{"compound": "a-InGaZnO₄ (low density, 5.53 g/cc)", "system": "In atom (bonded to 5 O and 1 H; to 6 O without the defect; 1.95 Å from the defect) at an O vacancy holding one H (charge -1; as H on metal; the missing O was bonded to 2 In and 1 Zn; nearest metals In at 2.0 Å, In at 2.1 Å, Zn at 2.7 Å, Zn at 3.5 Å and In at 3.6 Å)", "method": "LAK on r2SCAN geometries", "remark": "such values missed their lab check, which had only other elements; a learned potential made the glass; it may ionize in a larger cell; metals trap two of the electrons, and in HSE06 such forms are almost never as stable as charge +1", "quadrupole coupling C_Q of ¹¹⁵In [MHz]": 247}